Relaxed structures from a DFT study of Se on Si's site at the perfect 60° dislocation in Si (Fd-3m)

They can include metastable forms and reference structures, such as a clean host or a free molecule. Learned potentials proposed many of the starting structures, and made any amorphous part.

The defect in the dipole's cell (SeSi575), relaxed in r2SCAN:
576
Lattice="18.2425 -18.9558 -1.0481 21.6862 18.9558 0.6063 0 0 15.3992" pbc="T T T"
Si 23.901 -0.368 -0.232
Si 26.045 0.534 -0.245
Si 22.12 -3.536 -0.052
Si 17.625 -2.758 -0.069
Si 19.828 -16.196 0.014
Si 22.112 -15.396 0.024
Si 20.058 -6.708 0.043
Si 22.27 -5.902 0.039
Si 15.477 -3.597 0.003
Si 24.332 -2.706 -0.045
Si 15.485 -15.421 0.073
Si 15.64 -13.073 0.137
Si 22.278 -13.025 0.07
Si 24.55 -12.257 0.108
Si 17.847 -12.242 0.089
Si 17.894 -9.882 0.104
Si 24.599 -9.859 0.102
Si 20.106 -9.073 0.078
Si 13.5 -6.837 0.144
Si 26.85 -6.618 0.106
Si 15.64 -5.95 0.084
Si 11.299 -3.188 0.14
Si 29.1 -3.239 0.084
Si 13.539 -9.155 0.176
Si 26.85 -9.05 0.156
Si 29.092 -5.716 0.175
Si 11.34 -9.889 0.343
Si 10.893 -0.938 0.327
Si 31.555 -2.632 0.381
Si 9.129 -6.156 0.477
Si 38.812 -0.422 0.525
Si 6.916 -6.805 0.596
Si 9.145 -3.868 0.584
Si 32.381 -0.356 0.592
Si 34.612 0.405 0.599
Si 34.95 2.751 0.739
Si 4.996 -2.75 0.755
Si 30.806 3.835 0.943
Si 33.027 6.761 0.888
Si 5.441 -0.412 0.97
Si 7.714 0.311 1.037
Si 1.159 0.414 0.979
Si 30.812 6.121 1.007
Si 8.4 2.623 1.132
Si 28.602 9.841 1.128
Si 28.675 3.073 1.284
Si 10.838 3.297 1.337
Si 10.838 5.753 1.29
Si 26.466 6.738 1.273
Si 13.085 9.073 1.309
Si 26.415 9.074 1.272
Si 24.307 13.062 1.345
Si 17.671 5.916 1.424
Si 24.289 5.952 1.384
Si 13.09 6.645 1.353
Si 19.882 6.714 1.42
Si 19.835 9.076 1.396
Si 15.343 9.869 1.371
Si 22.046 9.881 1.369
Si 22.098 12.239 1.394
Si 15.393 12.263 1.376
Si 17.668 13.025 1.416
Si 24.464 15.414 1.419
Si 15.615 2.729 1.486
Si 22.292 2.753 1.526
Si 17.822 3.551 1.501
Si 24.427 3.612 1.479
Si 17.843 15.393 1.472
Si 20.128 16.192 1.481
Si 29.158 0.843 1.574
Si 13.972 -0.456 1.67
Si 20.558 -0.403 1.697
Si 16.109 0.392 1.653
Si 22.743 0.417 1.686
Si 27.167 -0.293 1.786
Si 18.762 -3.559 1.87
Si 25.549 -3.485 1.917
Si 14.375 -2.807 1.922
Si 20.947 -2.75 1.852
Si 16.527 -16.23 1.979
Si 18.763 -15.394 1.951
Si 18.933 -13.033 2.005
Si 21.171 -12.23 1.996
Si 21.223 -9.862 2.003
Si 16.802 -9.09 2.036
Si 23.46 -9.068 2.017
Si 16.744 -6.737 2.009
Si 23.424 -6.687 1.977
Si 18.928 -5.919 1.961
Si 25.658 -5.869 2.01
Si 12.365 -3.911 2.045
Si 27.793 -2.603 1.976
Si 14.589 -12.252 2.075
Si 14.619 -9.918 2.098
Si 27.974 -9.902 2.101
Si 30.229 -6.597 2.125
Si 12.436 -6.193 2.122
Si 10.237 -9.168 2.306
Si 32.526 -5.88 2.254
Si 32.663 -3.498 2.302
Si 10.231 -6.868 2.366
Si 35.013 -2.761 2.367
Si 31.346 0.697 2.444
Si 5.87 -5.976 2.544
Si 8.127 -2.958 2.544
Si 35.582 -0.442 2.505
Si 37.825 0.381 2.489
Si 5.942 -3.647 2.645
Si 33.994 3.633 2.697
Si 10.846 -0.903 2.772
Si 31.798 2.962 2.811
Si 34.072 5.958 2.787
Si 2.2 -0.397 2.905
Si 4.486 0.406 2.939
Si 8.569 -0.674 2.956
Si 4.956 2.746 2.997
Si 29.717 6.823 2.976
Si 29.698 9.125 3.035
Si 7.301 3.472 3.059
Si 7.42 5.866 3.09
Si 27.557 6.019 3.211
Si 9.708 6.613 3.191
Si 11.963 9.921 3.214
Si 25.322 9.902 3.194
Si 25.354 12.236 3.244
Si 12.143 2.628 3.316
Si 27.656 3.691 3.307
Si 14.279 5.884 3.298
Si 21.002 5.921 3.348
Si 16.513 6.697 3.335
Si 23.184 6.741 3.306
Si 16.48 9.077 3.305
Si 23.135 9.09 3.287
Si 18.719 9.864 3.32
Si 18.775 12.232 3.337
Si 21.016 13.034 3.329
Si 18.98 2.752 3.448
Si 25.551 2.804 3.396
Si 14.386 3.5 3.373
Si 21.16 3.563 3.429
Si 21.197 15.393 3.395
Si 23.441 16.22 3.373
Si 12.684 0.308 3.497
Si 17.225 -0.419 3.614
Si 19.391 0.407 3.597
Si 23.895 -0.389 3.664
Si 26.05 0.492 3.685
Si 15.49 -3.599 3.847
Si 22.109 -3.548 3.801
Si 17.636 -2.762 3.786
Si 24.324 -2.733 3.815
Si 19.827 -16.194 3.868
Si 15.486 -15.427 3.92
Si 22.108 -15.39 3.875
Si 22.274 -13.023 3.921
Si 17.847 -12.247 3.941
Si 20.104 -9.079 3.928
Si 20.052 -6.714 3.892
Si 15.643 -5.954 3.939
Si 22.264 -5.915 3.889
Si 11.222 -3.002 3.854
Si 15.639 -13.073 3.981
Si 24.547 -12.257 3.956
Si 17.893 -9.887 3.956
Si 24.594 -9.863 3.952
Si 26.85 -9.062 4.009
Si 13.516 -6.872 4.049
Si 26.842 -6.635 3.961
Si 29.096 -5.749 4.027
Si 29.089 -3.298 3.969
Si 13.547 -9.182 4.056
Si 11.34 -9.903 4.2
Si 31.532 -2.648 4.212
Si 9.138 -6.101 4.318
Si 32.178 -0.337 4.339
Si 6.925 -6.762 4.443
Si 9.137 -3.802 4.41
Si 38.841 -0.433 4.4
Si 34.485 0.403 4.39
Si 5.022 -2.755 4.621
Si 34.95 2.738 4.588
Si 33.019 6.746 4.746
Si 1.159 0.417 4.835
Si 30.809 3.791 4.797
Si 5.541 -0.427 4.861
Si 30.805 6.088 4.867
Si 7.885 0.288 4.975
Si 8.433 2.628 4.992
Si 28.601 9.885 4.981
Si 10.844 5.758 5.144
Si 26.426 6.843 5.099
Si 26.397 9.155 5.108
Si 10.853 3.305 5.195
Si 24.289 5.951 5.221
Si 13.094 6.646 5.204
Si 13.086 9.073 5.16
Si 19.833 9.078 5.245
Si 15.345 9.862 5.225
Si 22.044 9.89 5.216
Si 22.099 12.246 5.244
Si 15.398 12.252 5.232
Si 24.316 13.053 5.196
Si 15.597 2.729 5.33
Si 28.718 2.966 5.278
Si 17.809 3.546 5.348
Si 24.437 3.598 5.303
Si 17.664 5.914 5.273
Si 19.876 6.713 5.267
Si 17.672 13.015 5.27
Si 17.851 15.378 5.331
Si 24.481 15.41 5.278
Si 20.132 16.185 5.335
Si 22.289 2.76 5.361
Si 13.839 -0.501 5.489
Si 20.534 -0.41 5.541
Si 16.003 0.38 5.481
Si 22.692 0.416 5.528
Si 18.759 -3.568 5.725
Si 20.94 -2.755 5.704
Si 27.241 -0.314 5.658
Si 16.518 -16.231 5.832
Si 18.759 -15.4 5.807
Si 23.416 -6.697 5.83
Si 18.93 -5.926 5.814
Si 12.293 -3.741 5.808
Si 25.537 -3.499 5.778
Si 14.378 -2.81 5.759
Si 27.785 -2.631 5.841
Si 18.928 -13.039 5.859
Si 14.596 -12.275 5.93
Si 21.168 -12.236 5.851
Si 21.218 -9.867 5.856
Si 16.802 -9.094 5.888
Si 23.456 -9.077 5.87
Si 16.747 -6.739 5.861
Si 12.389 -6.066 5.938
Si 25.65 -5.88 5.865
Si 14.631 -9.95 5.958
Si 27.974 -9.905 5.956
Si 30.231 -6.603 5.984
Si 10.24 -9.148 6.147
Si 32.525 -5.876 6.1
Si 32.653 -3.491 6.144
Si 10.223 -6.845 6.206
Si 35.001 -2.76 6.207
Si 35.508 -0.429 6.307
Si 37.783 0.384 6.319
Si 31.384 0.655 6.287
Si 5.886 -5.966 6.408
Si 8.189 -2.954 6.421
Si 29.096 0.878 6.389
Si 5.987 -3.635 6.514
Si 34.004 3.624 6.551
Si 34.075 5.95 6.64
Si 2.185 -0.4 6.745
Si 31.816 2.942 6.662
Si 4.45 0.415 6.754
Si 4.955 2.749 6.84
Si 29.706 6.846 6.815
Si 8.772 -0.729 6.916
Si 7.3 3.484 6.901
Si 7.419 5.873 6.936
Si 29.701 9.145 6.876
Si 27.498 6.168 7.028
Si 9.707 6.615 7.042
Si 27.566 3.886 7.077
Si 23.179 6.75 7.14
Si 23.134 9.098 7.13
Si 11.963 9.917 7.067
Si 25.324 9.91 7.065
Si 25.364 12.245 7.106
Si 12.146 2.597 7.176
Si 25.544 2.806 7.224
Si 14.384 3.489 7.229
Si 14.277 5.877 7.152
Si 20.999 5.923 7.194
Si 16.512 6.692 7.189
Si 16.479 9.071 7.159
Si 18.718 9.86 7.173
Si 18.775 12.226 7.193
Si 21.014 13.028 7.184
Si 21.192 15.387 7.249
Si 23.431 16.216 7.218
Si 18.973 2.752 7.289
Si 21.152 3.563 7.267
Si 17.201 -0.418 7.431
Si 12.751 0.281 7.421
Si 19.37 0.405 7.43
Si 23.807 -0.394 7.488
Si 25.945 0.456 7.471
Si 17.621 -2.76 7.629
Si 19.829 -16.201 7.72
Si 22.113 -15.399 7.727
Si 20.047 -6.719 7.747
Si 22.258 -5.918 7.741
Si 15.474 -3.599 7.703
Si 22.101 -3.553 7.652
Si 24.308 -2.728 7.665
Si 15.478 -15.434 7.78
Si 15.633 -13.084 7.843
Si 22.277 -13.029 7.773
Si 17.84 -12.25 7.794
Si 24.549 -12.263 7.81
Si 17.888 -9.89 7.808
Si 24.595 -9.866 7.805
Si 20.1 -9.082 7.781
Si 13.499 -6.837 7.845
Si 26.842 -6.634 7.814
Si 15.64 -5.952 7.785
Si 29.09 -3.29 7.828
Si 11.301 -3.184 7.841
Si 13.538 -9.155 7.877
Si 26.85 -9.062 7.862
Si 29.095 -5.743 7.882
Si 11.339 -9.887 8.043
Si 10.895 -0.935 8.029
Si 31.539 -2.639 8.06
Si 9.129 -6.149 8.183
Si 38.807 -0.425 8.245
Si 32.227 -0.338 8.201
Si 6.916 -6.796 8.304
Si 9.146 -3.862 8.287
Si 34.503 0.393 8.251
Si 34.943 2.728 8.445
Si 4.998 -2.751 8.458
Si 30.785 3.837 8.613
Si 33.019 6.764 8.585
Si 5.445 -0.414 8.674
Si 7.717 0.31 8.739
Si 1.158 0.41 8.691
Si 30.804 6.122 8.702
Si 29.025 0.927 8.844
Si 8.401 2.624 8.833
Si 28.597 9.852 8.842
Si 28.614 3.177 8.99
Si 10.839 3.297 9.038
Si 10.839 5.753 8.992
Si 26.416 6.825 8.993
Si 13.085 9.073 9.013
Si 26.391 9.138 8.986
Si 24.31 13.056 9.049
Si 24.402 3.623 9.108
Si 17.67 5.916 9.124
Si 24.267 5.964 9.059
Si 13.091 6.645 9.055
Si 19.882 6.713 9.119
Si 19.835 9.076 9.097
Si 15.344 9.867 9.076
Si 22.047 9.88 9.07
Si 22.099 12.238 9.096
Si 15.394 12.261 9.084
Si 17.669 13.022 9.121
Si 24.467 15.409 9.123
Si 15.613 2.728 9.186
Si 22.27 2.758 9.203
Si 17.82 3.55 9.201
Si 17.84 15.39 9.181
Si 20.126 16.189 9.187
Si 13.972 -0.458 9.371
Si 20.506 -0.409 9.396
Si 27.149 -0.272 9.418
Si 16.108 0.39 9.355
Si 22.67 0.418 9.386
Si 18.749 -3.567 9.571
Si 25.539 -3.478 9.624
Si 14.374 -2.81 9.624
Si 20.93 -2.753 9.553
Si 16.519 -16.235 9.684
Si 18.758 -15.398 9.654
Si 18.931 -13.037 9.706
Si 21.17 -12.232 9.698
Si 21.222 -9.863 9.705
Si 16.79 -9.101 9.739
Si 23.459 -9.069 9.719
Si 16.735 -6.748 9.711
Si 23.421 -6.688 9.679
Si 18.919 -5.927 9.664
Si 25.654 -5.864 9.714
Si 12.365 -3.914 9.746
Si 27.777 -2.58 9.679
Si 14.565 -12.27 9.775
Si 14.605 -9.934 9.799
Si 27.974 -9.904 9.808
Si 30.228 -6.594 9.839
Si 12.433 -6.198 9.822
Si 10.231 -9.175 10.006
Si 32.52 -5.867 9.956
Si 32.64 -3.479 10.002
Si 31.138 0.693 10.003
Si 10.229 -6.873 10.068
Si 34.989 -2.756 10.064
Si 8.128 -2.956 10.248
Si 35.481 -0.423 10.185
Si 37.761 0.384 10.183
Si 5.868 -5.974 10.252
Si 5.943 -3.646 10.35
Si 33.936 3.601 10.383
Si 10.849 -0.904 10.475
Si 31.731 2.905 10.477
Si 34.043 5.928 10.481
Si 2.204 -0.401 10.61
Si 4.489 0.406 10.642
Si 8.572 -0.673 10.659
Si 4.959 2.746 10.699
Si 29.705 6.802 10.679
Si 29.698 9.109 10.74
Si 7.303 3.472 10.761
Si 7.422 5.866 10.793
Si 27.519 6.074 10.9
Si 9.709 6.612 10.894
Si 11.962 9.922 10.92
Si 25.315 9.913 10.925
Si 12.145 2.627 11.018
Si 25.49 2.852 11.024
Si 27.591 3.764 10.991
Si 14.281 5.883 11
Si 20.999 5.921 11.05
Si 16.517 6.695 11.039
Si 23.182 6.734 11.004
Si 16.481 9.075 11.009
Si 23.134 9.085 10.988
Si 18.721 9.862 11.023
Si 18.777 12.23 11.041
Si 25.351 12.243 10.961
Si 21.018 13.03 11.033
Si 18.98 2.75 11.147
Si 14.39 3.499 11.076
Si 21.16 3.563 11.124
Si 21.198 15.389 11.098
Si 23.443 16.216 11.076
Si 12.687 0.307 11.2
Si 17.216 -0.425 11.322
Si 23.857 -0.37 11.327
Si 19.379 0.403 11.309
Si 25.979 0.556 11.275
Si 15.481 -3.614 11.549
Si 22.105 -3.539 11.498
Si 17.627 -2.771 11.488
Si 24.311 -2.702 11.506
Si 19.827 -16.194 11.566
Si 15.463 -15.429 11.615
Si 22.108 -15.388 11.574
Si 22.276 -13.02 11.621
Si 17.841 -12.249 11.639
Si 20.103 -9.077 11.628
Si 20.054 -6.711 11.593
Si 15.627 -5.974 11.641
Si 22.266 -5.904 11.589
Si 11.223 -3.005 11.555
Si 15.63 -13.076 11.678
Si 24.548 -12.253 11.657
Si 17.891 -9.888 11.655
Si 24.597 -9.856 11.653
Si 26.85 -9.051 11.712
Si 13.497 -6.904 11.749
Si 26.845 -6.62 11.663
Si 29.088 -5.725 11.734
Si 29.075 -3.263 11.671
Si 13.51 -9.224 11.755
Si 11.298 -9.976 11.894
Si 31.5 -2.629 11.914
Si 9.137 -6.105 12.019
Si 31.998 -0.283 11.999
Si 6.925 -6.77 12.145
Si 9.138 -3.805 12.111
Si 38.815 -0.428 12.082
Si 34.374 0.423 12.082
Si 5.022 -2.752 12.323
Si 34.915 2.742 12.277
Si 32.941 6.651 12.437
Si 1.143 0.419 12.525
Si 30.609 3.556 12.468
Si 5.545 -0.426 12.562
Si 30.718 5.912 12.55
Si 7.887 0.289 12.676
Si 8.435 2.629 12.694
Si 28.601 9.875 12.684
Si 28.476 2.573 12.798
Si 10.846 5.757 12.846
Si 26.435 6.82 12.832
Si 26.402 9.138 12.83
Si 10.855 3.304 12.896
Si 24.288 5.948 12.925
Si 13.095 6.646 12.905
Si 13.087 9.073 12.862
Si 19.835 9.074 12.949
Si 15.344 9.868 12.925
Si 22.047 9.88 12.922
Si 22.101 12.239 12.948
Si 15.393 12.261 12.932
Si 24.314 13.054 12.909
Si 15.604 2.727 13.034
Si 24.434 3.598 12.995
Si 17.668 5.911 12.976
Si 19.881 6.709 12.974
Si 17.669 13.021 12.969
Si 17.841 15.386 13.025
Si 24.481 15.41 12.984
Si 20.125 16.187 13.031
Si 22.289 2.765 13.061
Si 17.818 3.543 13.053
Si 13.839 -0.506 13.193
Si 20.551 -0.404 13.248
Si 27.366 0.177 13.197
Si 16.004 0.377 13.189
Si 22.713 0.427 13.229
Si 18.761 -3.566 13.425
Si 20.942 -2.75 13.405
Si 16.512 -16.225 13.522
Si 18.757 -15.394 13.5
Si 21.175 -12.222 13.548
Si 23.447 -6.65 13.527
Si 18.93 -5.924 13.513
Si 12.291 -3.751 13.507
Si 25.587 -3.378 13.452
Si 14.374 -2.816 13.46
Si 27.822 -2.368 13.476
Si 18.933 -13.031 13.554
Si 14.589 -12.275 13.625
Si 21.232 -9.848 13.554
Si 16.798 -9.094 13.585
Si 23.473 -9.045 13.568
Si 16.746 -6.74 13.56
Si 12.382 -6.079 13.636
Si 25.688 -5.799 13.56
Si 14.626 -9.952 13.655
Si 27.976 -9.9 13.654
Si 30.225 -6.592 13.685
Si 10.231 -9.174 13.841
Si 32.518 -5.86 13.798
Si 32.648 -3.468 13.843
Si 10.218 -6.866 13.901
Si 34.995 -2.748 13.903
Si 35.475 -0.412 13.983
Si 37.764 0.391 14.002
Si 5.885 -5.967 14.106
Si 8.189 -2.955 14.12
Si 31.547 0.684 14.117
Si 5.987 -3.635 14.213
Si 33.977 3.628 14.239
Si 34.066 5.948 14.333
Si 2.18 -0.396 14.434
Si 4.447 0.418 14.448
Si 31.769 2.981 14.36
Si 4.956 2.751 14.538
Si 29.708 6.791 14.497
Si 8.771 -0.73 14.616
Si 7.301 3.486 14.599
Si 7.42 5.875 14.635
Si 29.697 9.101 14.566
Si 27.616 3.677 14.711
Si 27.544 6.005 14.703
Si 9.708 6.619 14.74
Se 29.451 0.044 14.807
Si 23.141 9.086 14.838
Si 11.963 9.926 14.765
Si 25.331 9.896 14.778
Si 25.368 12.236 14.814
Si 12.147 2.595 14.876
Si 14.386 3.488 14.929
Si 14.278 5.875 14.851
Si 21.008 5.919 14.902
Si 16.512 6.691 14.888
Si 23.192 6.735 14.855
Si 16.478 9.072 14.856
Si 18.717 9.86 14.872
Si 18.773 12.228 14.889
Si 21.012 13.028 14.881
Si 21.189 15.388 14.943
Si 23.427 16.222 14.916
Si 18.988 2.752 14.998
Si 25.509 2.836 14.964
Si 21.171 3.56 14.981
Si 17.216 -0.416 15.136
Si 12.748 0.279 15.121
Si 19.391 0.405 15.139
